DFT results

According to r²SCAN+rVV10, the etch step (*Si)2(*SiH)SiF + H2O2(g) → (*Si)2SiF(OH) + *SiH(OH) (H2O2 breaking the Si-Si dimer bond) on Si(100)-(2×1), with one H on each dimer atom (1.18 nm² cell) (remark: not checked against measurements; other bonds change too) has an energy of the product relative to the separated reactants of -5.34 eV.
According to r²SCAN + transition-state theory with r²SCAN vibrations, an adatom of aluminum on the Al–Rh-terminated (110) facet of RhAl in the CsCl structure (ideal truncation of the bulk crystal) (remark: this method missed its lab check on pure metals' adatoms; uses lower magnetic states in which it wasn't relaxed) has a log10 of the surface-defect hopping diffusivity in cm²/s at 300 °C, transverse to [001] of -8.9, a log10(δD_s / cm³ s⁻¹) at 100 °C across [001], stoichiometric crystal of -32.1, a log10(δD_s / cm³ s⁻¹) at 300 °C across [001], stoichiometric crystal of -24.5 and a log10(δD_s / cm³ s⁻¹) at 400 °C across [001], stoichiometric crystal of -22.4.